## orthorhombic Ti3Cu5 [Fmmm]
r2SCAN results
worst-axis resistivity scaling figure of merit ρ0 × λ: 18.2 ×10⁻¹⁶ Ω m²
charge-current spin polarization Pj: -26 %

## rhombohedral Ca2LaAg2Al7 [R-3m]
r2SCAN results
worst-axis resistivity scaling figure of merit ρ0 × λ: 34.7 ×10⁻¹⁶ Ω m²

## monoclinic Hf2Ga2Al3 [C2/m]
r2SCAN results
worst-axis resistivity scaling figure of merit ρ0 × λ: 23.1 ×10⁻¹⁶ Ω m²

## monoclinic La3Mg7Ga4 [C2/m]
r2SCAN results
worst-axis resistivity scaling figure of merit ρ0 × λ: 50.4 ×10⁻¹⁶ Ω m²

## tetragonal YCu2Zn2 [I4/mmm]
r2SCAN results
worst-axis resistivity scaling figure of merit ρ0 × λ: 11.4 ×10⁻¹⁶ Ω m²

## orthorhombic Au2AgAl [Imm2]
r2SCAN results
worst-axis resistivity scaling figure of merit ρ0 × λ: 17.1 ×10⁻¹⁶ Ω m²

## Y8CoAg2 [Cm]
r2SCAN results
worst-axis resistivity scaling figure of merit ρ0 × λ: 55.2 ×10⁻¹⁶ Ω m²
charge-current spin polarization Pj: 4 %

## orthorhombic Zr3RhPt2ZnAl2 [Amm2]
r2SCAN results
worst-axis resistivity scaling figure of merit ρ0 × λ: 37.8 ×10⁻¹⁶ Ω m²

## orthorhombic LaMgAl [Imma]
r2SCAN results
worst-axis resistivity scaling figure of merit ρ0 × λ: 27.8 ×10⁻¹⁶ Ω m²

## orthorhombic SrRh6Sn6 [Immm]
r2SCAN results
worst-axis resistivity scaling figure of merit ρ0 × λ: 84.5 ×10⁻¹⁶ Ω m²

## tetragonal MgTaZn2 [P4/mmm]
r2SCAN results
worst-axis resistivity scaling figure of merit ρ0 × λ: 27.7 ×10⁻¹⁶ Ω m²

## tetragonal V3CoNi2 [P4/mmm]
r2SCAN results
worst-axis resistivity scaling figure of merit ρ0 × λ: 15.1 ×10⁻¹⁶ Ω m²

## rhombohedral Y3Zr3TaN8 [R-3m]
r2SCAN results
worst-axis resistivity scaling figure of merit ρ0 × λ: 20.4 ×10⁻¹⁶ Ω m²

## tetragonal Ta3Mo3N4 [P4mm]
r2SCAN results
worst-axis resistivity scaling figure of merit ρ0 × λ: 156 ×10⁻¹⁶ Ω m²

## CaLaNiRh [Amm2]
r2SCAN results
worst-axis resistivity scaling figure of merit ρ0 × λ: 88.0 ×10⁻¹⁶ Ω m²

## SrPd2Al2 [P4/nmm]
r2SCAN results
worst-axis resistivity scaling figure of merit ρ0 × λ: 29.3 ×10⁻¹⁶ Ω m²